Simulation summary

Q: What does DFT-HSE06 give for a Ge dangling bond, two Ge and one Si backbonds, near the SiO2/Si0.25Ge0.75(001) interface with relaxed Si0.25Ge0.75 (0.5 Å into the Si0.25Ge0.75 from interface 2, total charge +1, reaction: Ge-H + H in a bond of the channel → bare Ge + H2) (remark: one path at one site in one model; the reactants have a lower arrangement; this method missed its lab check)?
A: The E_initial w.r.t. isolated dangling bond (q = 0) + H2(g) + hole at the Si0.25Ge0.75 VB edge is 0.18 eV.